| formula | space group | method | remark | largest principal hole effective mass (HSE06) [m_0] |
|---|---|---|---|---|
| Ba2SnTe5 | Pnma | HSE06 | or more | 50 |